Calculations on Co₇Ni [P6̄m2] with DFT-r2SCAN yield a volume of 10.6 Å³/atom.
Calculations on Co₃Be₄As [R3̄m] with DFT-r2SCAN yield an energy of formation of -0.07 eV/atom.
Calculations on Cs₂HgTe₂ [C2/m] with DFT-PBE yield a net moment of 0.00 μB/atom.
With DFT-HSE06, we obtain for HfZr2Se4S2 [C2/m] a calculated least direct gap of 1.39 eV.
With r2SCAN+U, we obtain for LiFeO₂ (lithium iron(III) oxide) [P4/mbm] a net moment of 0.00 μB/atom.
Calculations on Pb2OF2 [P42/nmc] with DFT-PBE yield an energy of formation of -1.87 eV/atom.
With DFT-r2SCAN, we obtain for PaAl3 [R-3m] a volume of 19.5 Å³/atom.
Calculations on U₂W₃Si₄ [P2₁/c] with DFT-PBE yield a largest atomic moment of 1.52 μB, a magnetisation of 0.28 T, a size of the spin polarisation at Fermi level of 33 % and a lead of parallel spins over the best other order of 4 meV per magnetic atom.